Computed values

We ran transition-state theory with Eckart tunneling on CCSD(T)//ωB97X-D3(BJ) on the bimolecular gas-phase abstraction step H + RhCl(CO)$_{2}$ → Rh(CO)$_{2}$ + HCl (remark: not checked against measurements; in ωB97M-V at 300 °C it's limited by collisions, so only an upper bound; part of the path wasn't followed, so the barrier may be higher; overstated, as the saddle lies below the reactants; its basis overbinds saddles with such heavy atoms, so the barrier is probably too low) and found that its log10 of the rate constant in cm³ molecule⁻¹ s⁻¹ (100 °C, high-pressure limit) is -8.7, its log10 of the rate constant in cm³ molecule⁻¹ s⁻¹ (200 °C, high-pressure limit) is -8.6, its log10 of the rate constant in cm³ molecule⁻¹ s⁻¹ (300 °C, high-pressure limit) is -8.6 and its log10 of the rate constant in cm³ molecule⁻¹ s⁻¹ (400 °C, high-pressure limit) is -8.5.

We ran transition-state theory with Eckart tunneling on ωB97M-V//ωB97X-D3(BJ) on the gas-phase silylation TaBr5 + SiHCl3 → Ta(SiCl3)Br4 + HBr (remark: not checked against measurements) and found that its log10 of the rate constant in cm³ molecule⁻¹ s⁻¹ (100 °C, high-pressure limit) is -35.5, its log10 of the rate constant in cm³ molecule⁻¹ s⁻¹ (200 °C, high-pressure limit) is -31.3, its log10 of the rate constant in cm³ molecule⁻¹ s⁻¹ (300 °C, high-pressure limit) is -28.5 and its log10 of the rate constant in cm³ molecule⁻¹ s⁻¹ (400 °C, high-pressure limit) is -26.6.

We ran transition-state theory with Eckart tunneling on r2SCAN-D4//ωB97X-D3(BJ) on the gas-phase silylation Ru(acac)2(CO)2 + Si2H6 → Ru(SiH3)(acac)(CO)2 + SiH3OC(CH3)(CHC(CH3)(O)) (acac: acetylacetonate) (remark: not checked against measurements; part of the path wasn't followed, so the barrier may be higher; a far lower saddle may exist) and found that its log10 of the rate constant in cm³ molecule⁻¹ s⁻¹ (100 °C, high-pressure limit) is -35.7, its log10 of the rate constant in cm³ molecule⁻¹ s⁻¹ (200 °C, high-pressure limit) is -31.4, its log10 of the rate constant in cm³ molecule⁻¹ s⁻¹ (300 °C, high-pressure limit) is -28.5 and its log10 of the rate constant in cm³ molecule⁻¹ s⁻¹ (400 °C, high-pressure limit) is -26.5.

When the gas-phase protolysis Ir(MeCp)(cod) + CH3OH → Ir(CH3O)(cod) + MeCpH (MeCpH: 1-methylcyclopentadiene, cod: 1,5-cyclooctadiene) is calculated with transition-state theory with Eckart tunneling on r2SCAN-D4//ωB97X-D3(BJ) (remark: the same calculation in ωB97M-V missed its lab check on rates; part of the path wasn't followed, so the barrier may be higher), the log10 of the rate constant in cm³ molecule⁻¹ s⁻¹ (100 °C, high-pressure limit) is -31.1, the log10 of the rate constant in cm³ molecule⁻¹ s⁻¹ (200 °C, high-pressure limit) is -26.1, the log10 of the rate constant in cm³ molecule⁻¹ s⁻¹ (300 °C, high-pressure limit) is -22.9 and the log10 of the rate constant in cm³ molecule⁻¹ s⁻¹ (400 °C, high-pressure limit) is -21.0.

When the gas-phase reaction HfCl4 + SiH(NH2)3 → HfHCl3 + SiCl(NH2)3 (second reactant: a molecular model of a hydride on nitride; surface modeled: silicon nitride) is calculated with transition-state theory with Eckart tunneling on CCSD(T)//ωB97X-D3(BJ) (remark: not checked against measurements; in ωB97M-V at 300 °C it's limited by the products' separation, so only an upper bound; the pair has a much lower bound form, so the molecule may stay on the site instead; another of the model's groups binds in the highest saddle, which may lie too low; a lower saddle may exist; overstated, as the saddle lies below the reactants; the pair may be trapped as a complex; its basis overbinds saddles with such heavy atoms, so the barrier is probably too low), the log10 of the rate constant in cm³ molecule⁻¹ s⁻¹ (100 °C, high-pressure limit) is -21.0, the log10 of the rate constant in cm³ molecule⁻¹ s⁻¹ (200 °C, high-pressure limit) is -18.3, the log10 of the rate constant in cm³ molecule⁻¹ s⁻¹ (300 °C, high-pressure limit) is -16.7 and the log10 of the rate constant in cm³ molecule⁻¹ s⁻¹ (400 °C, high-pressure limit) is -16.0.

When the homogeneous gas-phase reaction of the Ti(N(CH$_{3}$)$_{2}$)4 precursor with Si$_{2}$H$_{6}$ (silylated product Ti(N(CH$_{3}$)$_{2}$)3(SiH$_{3}$), byproduct SiH$_{3}$N(CH$_{3}$)$_{2}$) is calculated with transition-state theory with Eckart tunneling on ωB97M-V//ωB97X-D3(BJ) (remark: not checked against measurements; part of the path wasn't followed, so the barrier may be higher), the log10 of the rate constant in cm³ molecule⁻¹ s⁻¹ (100 °C, high-pressure limit) is -29.0, the log10 of the rate constant in cm³ molecule⁻¹ s⁻¹ (200 °C, high-pressure limit) is -26.4, the log10 of the rate constant in cm³ molecule⁻¹ s⁻¹ (300 °C, high-pressure limit) is -24.6 and the log10 of the rate constant in cm³ molecule⁻¹ s⁻¹ (400 °C, high-pressure limit) is -23.3.

When the gas-phase ligand-exchange reaction MoO$_{2}$Br$_{2}$ + Si$_{2}$H$_{6}$ → MoH(O)$_{2}$Br + SiH$_{3}$SiH$_{2}$Br is calculated with transition-state theory with Eckart tunneling on r2SCAN-D4//ωB97X-D3(BJ) (remark: not checked against measurements), the log10 of the rate constant in cm³ molecule⁻¹ s⁻¹ (100 °C, high-pressure limit) is -30.1, the log10 of the rate constant in cm³ molecule⁻¹ s⁻¹ (200 °C, high-pressure limit) is -26.8, the log10 of the rate constant in cm³ molecule⁻¹ s⁻¹ (300 °C, high-pressure limit) is -24.6 and the log10 of the rate constant in cm³ molecule⁻¹ s⁻¹ (400 °C, high-pressure limit) is -23.0.

We ran transition-state theory with Eckart tunneling on PW6B95-D3(BJ)//ωB97X-D3(BJ) on the gas-phase oxidative addition Ir(MeCp) + CH3OH → IrH(CH3O)(MeCp) (remark: the same calculation in ωB97M-V missed its lab check on rates; needs a change of spin, so may be far slower; overstated, as the saddle lies below the reactants; may be far slower at low pressure; strong spin-orbit coupling is left out) and found that its log10 of the rate constant in cm³ molecule⁻¹ s⁻¹ (100 °C, singlet path, high-pressure limit) is -9.4, its log10 of the rate constant in cm³ molecule⁻¹ s⁻¹ (200 °C, singlet path, high-pressure limit) is -9.4, its log10 of the rate constant in cm³ molecule⁻¹ s⁻¹ (300 °C, singlet path, high-pressure limit) is -9.7 and its log10 of the rate constant in cm³ molecule⁻¹ s⁻¹ (400 °C, singlet path, high-pressure limit) is -10.3.

We ran transition-state theory with Eckart tunneling on PW6B95-D3(BJ)//ωB97X-D3(BJ) on the abstraction reaction CuCl(g) + SiCl$_{3}$(g) → Cu(g) + SiCl$_{4}$(g) (remark: not checked against measurements; in ωB97M-V at 300 °C it's limited by collisions, so only an upper bound; overstated, as the saddle lies below the reactants) and found that its log10 of the rate constant in cm³ molecule⁻¹ s⁻¹ (100 °C, high-pressure limit) is -9.5, its log10 of the rate constant in cm³ molecule⁻¹ s⁻¹ (200 °C, high-pressure limit) is -9.5, its log10 of the rate constant in cm³ molecule⁻¹ s⁻¹ (300 °C, high-pressure limit) is -9.5 and its log10 of the rate constant in cm³ molecule⁻¹ s⁻¹ (400 °C, high-pressure limit) is -9.5.

We ran transition-state theory with Eckart tunneling on ωB97M-V//ωB97X-D3(BJ) on the gas-phase reaction Hf(CH3)2Cp2 + SiH3NHSiH3 → Hf(N(SiH3)2)(CH3)2Cp + CpH (second reactant: a molecular model of an imide bridge; surface modeled: silicon nitride) (remark: not checked against measurements) and found that its log10 of the rate constant in cm³ molecule⁻¹ s⁻¹ (100 °C, high-pressure limit) is -34.4, its log10 of the rate constant in cm³ molecule⁻¹ s⁻¹ (200 °C, high-pressure limit) is -30.7, its log10 of the rate constant in cm³ molecule⁻¹ s⁻¹ (300 °C, high-pressure limit) is -28.1 and its log10 of the rate constant in cm³ molecule⁻¹ s⁻¹ (400 °C, high-pressure limit) is -26.3.

When the gas-phase reaction Si(CH3)3(N(CH3)2) + C6H5OH → Si(CH3)3(OC6H5) + HN(CH3)2 (second reactant: a molecular model of a phenolic hydroxyl; surface modeled: an oxidised carbon mask, or a resist) is calculated with transition-state theory with Eckart tunneling on r2SCAN-D4//ωB97X-D3(BJ) (remark: not checked against measurements; part of the path wasn't followed, so the barrier may be higher), the log10 of the rate constant in cm³ molecule⁻¹ s⁻¹ (100 °C, high-pressure limit) is -22.6, the log10 of the rate constant in cm³ molecule⁻¹ s⁻¹ (200 °C, high-pressure limit) is -21.4, the log10 of the rate constant in cm³ molecule⁻¹ s⁻¹ (300 °C, high-pressure limit) is -20.5 and the log10 of the rate constant in cm³ molecule⁻¹ s⁻¹ (400 °C, high-pressure limit) is -19.9.

When the vapor-phase oxidative addition (OA) step PtCl2(CO) + CH4 → PtH(CH3)Cl2(CO) is calculated with transition-state theory with Eckart tunneling on CCSD(T)//ωB97X-D3(BJ) (remark: the same calculation in ωB97M-V missed its lab check on rates; may be far slower at low pressure; its basis overbinds saddles with such heavy atoms, so the barrier is probably too low), the log10 of the rate constant in cm³ molecule⁻¹ s⁻¹ (100 °C, high-pressure limit) is -18.5, the log10 of the rate constant in cm³ molecule⁻¹ s⁻¹ (200 °C, high-pressure limit) is -17.3, the log10 of the rate constant in cm³ molecule⁻¹ s⁻¹ (300 °C, high-pressure limit) is -16.4 and the log10 of the rate constant in cm³ molecule⁻¹ s⁻¹ (400 °C, high-pressure limit) is -15.7.

We ran transition-state theory with Eckart tunneling on r2SCAN-D4//ωB97X-D3(BJ) on the gas-phase silylation Ni(acac)2 + Si2H6 → Ni(SiH3)(acac) + SiH3OC(CH3)(CHC(CH3)(O)) (acac: acetylacetonate) (remark: not checked against measurements; a ground state's spin is unsure) and found that its log10 of the rate constant in cm³ molecule⁻¹ s⁻¹ (100 °C, high-pressure limit) is -26.8, its log10 of the rate constant in cm³ molecule⁻¹ s⁻¹ (200 °C, high-pressure limit) is -24.4, its log10 of the rate constant in cm³ molecule⁻¹ s⁻¹ (300 °C, high-pressure limit) is -22.9 and its log10 of the rate constant in cm³ molecule⁻¹ s⁻¹ (400 °C, high-pressure limit) is -21.8.

When the gas-phase reaction Ru(chd)(CO)2 + HOSiH2OSiH2OH → RuH(OSiH2OSiH2OH)(chd)(CO)2 (second reactant: a molecular model of a pair of neighbouring silanols; surface modeled: silica; chd: 1,3-cyclohexadiene) is calculated with transition-state theory with Eckart tunneling on r2SCAN-D4//ωB97X-D3(BJ) (remark: not checked against measurements; a proton relay through the neighboring OH wasn't searched, and can be far lower), the log10 of the rate constant in cm³ molecule⁻¹ s⁻¹ (100 °C, high-pressure limit) is -25.1, the log10 of the rate constant in cm³ molecule⁻¹ s⁻¹ (200 °C, high-pressure limit) is -23.4, the log10 of the rate constant in cm³ molecule⁻¹ s⁻¹ (300 °C, high-pressure limit) is -22.2 and the log10 of the rate constant in cm³ molecule⁻¹ s⁻¹ (400 °C, high-pressure limit) is -21.4.

We ran transition-state theory with Eckart tunneling on PW6B95-D3(BJ)//ωB97X-D3(BJ) on the gas-phase reaction MoCl5 + Si(OH)(OSiH3)3 → Mo(OSi(OSiH3)3)Cl4 + HCl (second reactant: a molecular model of a lone silanol; surface modeled: silica) (remark: not checked against measurements) and found that its log10 of the rate constant in cm³ molecule⁻¹ s⁻¹ (100 °C, high-pressure limit) is -16.5, its log10 of the rate constant in cm³ molecule⁻¹ s⁻¹ (200 °C, high-pressure limit) is -16.7, its log10 of the rate constant in cm³ molecule⁻¹ s⁻¹ (300 °C, high-pressure limit) is -16.7 and its log10 of the rate constant in cm³ molecule⁻¹ s⁻¹ (400 °C, high-pressure limit) is -16.7.

When the gas-phase oxidative addition MoCp2 + CH3OH → MoH(CH3O)Cp2 is calculated with transition-state theory with Eckart tunneling on PBE0-D3(BJ)//ωB97X-D3(BJ) (remark: the same calculation in ωB97M-V missed its lab check on rates; needs a change of spin, so may be far slower; may be far slower at low pressure), the log10 of the rate constant in cm³ molecule⁻¹ s⁻¹ (100 °C, singlet path, high-pressure limit) is -22.3, the log10 of the rate constant in cm³ molecule⁻¹ s⁻¹ (200 °C, singlet path, high-pressure limit) is -20.9, the log10 of the rate constant in cm³ molecule⁻¹ s⁻¹ (300 °C, singlet path, high-pressure limit) is -19.9 and the log10 of the rate constant in cm³ molecule⁻¹ s⁻¹ (400 °C, singlet path, high-pressure limit) is -19.1.